Simulation summary

Formula	System	Functional	Remark	Result
(101)-oriented α-cristobalite SiO2 with 4.9 single surface silanol groups per square nanometer	etch step (*O)3SiF + COF2(g) → (*O)2SiF2 + *OCOF (COF2 breaking the Si-O back bond), cell area 1.63 nm²	transition-state theory on rev-vdW-DF2//r2SCAN+rVV10	r2SCAN+rVV10 missed its lab check on barriers	log10 of the elementary-step rate per free surface site in s⁻¹ from the gas at p = 1 Torr and T = 25 °C -23.8; log10 of the elementary-step rate per free surface site in s⁻¹ from the gas at p = 1 Torr and T = 250 °C -13.3; log10 of the elementary-step rate per free surface site in s⁻¹ from the gas at p = 1 Torr and T = 600 °C -7.5; log10(k/s⁻¹) for barrier crossing from the adsorbed state at 25 °C -19.0; log10(k/s⁻¹) for barrier crossing from the adsorbed state at 250 °C -6.0; log10(k/s⁻¹) for barrier crossing from the adsorbed state at 600 °C 1.0
uncovered amorphous HfO2 surface	etch step CH2F2(g) → CH2F (on 1 Hf and 1 O) + F (on 1 Hf) (CH2F2 breaking its C-F bond), 1.19 nm² supercell	transition-state theory on HSE06-D3(BJ)//r2SCAN+rVV10	not checked against measurements; one patch of a glass that a learned potential made	log10 of the gas-surface reaction rate per open site in s⁻¹ at 1 Torr and 250 °C, gas phase as the initial state 1.1; log10 of the gas-surface reaction rate per open site in s⁻¹ at 1 Torr and 600 °C, gas phase as the initial state 1.4; log10(k/s⁻¹) from the adsorbed state at 25 °C -1.4; log10(k/s⁻¹) from the adsorbed state at 250 °C 4.5; log10(k/s⁻¹) from the adsorbed state at 600 °C 7.6
2×1-reconstructed Si(001), otherwise H-terminated	reaction AsH3(g) → AsH2* + H* (dissociative adsorption) at the two atoms of one dimer (bare Si and bare Si), 2.36 nm² supercell	transition-state theory on rev-vdW-DF2//r2SCAN+rVV10	r2SCAN+rVV10 missed its lab check on barriers	common logarithm of the barrier-crossing frequency per free site, in s⁻¹, from the gas at 1 Torr and 400 °C 3.9; common logarithm of the barrier-crossing frequency per free site, in s⁻¹, from the gas at 1 Torr and 600 °C 3.6; common logarithm of the barrier-crossing frequency per free site, in s⁻¹, from the gas at 1 Torr and 800 °C 3.5; common logarithm of the barrier-crossing frequency per free site, in s⁻¹, from the gas at 1 Torr and 1000 °C 3.4; log10(k/s⁻¹) from the adsorbed state at 400 °C 9.7; log10(k/s⁻¹) from the adsorbed state at 600 °C 10.3
(100)-(2×1) Si0.5Ge0.5 with one H on each dimer atom	etch step (*Ge)2(*SiH)GeH + HCl(g) → (*Ge)2(*SiH)GeCl + H2(g) (HCl replacing H), 1.22 nm² supercell	transition-state theory on rev-vdW-DF2//r2SCAN+rVV10	r2SCAN+rVV10 missed its lab check on barriers; one random arrangement of the alloy	log10 of the gas-surface reaction rate per open site in s⁻¹ at 1 Torr and 25 °C, gas phase as the initial state -11.0; log10 of the gas-surface reaction rate per open site in s⁻¹ at 1 Torr and 250 °C, gas phase as the initial state -4.7; log10 of the gas-surface reaction rate per open site in s⁻¹ at 1 Torr and 600 °C, gas phase as the initial state -1.3; log10(k/s⁻¹) from the adsorbed state at 25 °C -4.6; log10(k/s⁻¹) from the adsorbed state at 250 °C 2.8